DFT results

Within DD-PBE0 on HSE06 geometries, a Co_Al center in AlN (charge 0, spin 2, about Cs symmetry, nucleus: Al with 4 N at 1.89 to 1.91 Å, 3.06 Å from the atom with the most spin) is found to have a quadrupole coupling constant C_Q(²⁷Al) of 2.80 MHz and a Voronoi spin population of the atom of 0.010 electrons. La on Al's site next to Y on Al's site in alpha-Al2O3 (R-3c) (charge -1, spin 1/2, about C1 symmetry, nucleus: Al with 6 O at 1.78 to 2.06 Å, 4.89 Å from the atom with the most spin) was studied in PBEsol on HSE06 geometries, where its quadrupole coupling constant C_Q(²⁷Al) equals -12.9 MHz and its Voronoi spin population of the atom equals 0.009 electrons.